Calculated properties

[PET-OMAD-S+D3(BJ) (machine-learned potential)] Sb4Te4Se3S in P1 (remark: doubtful): ΔE_mix vs. C2/m SbTeSe and C2/m SbTeS = 3.371 meV/atom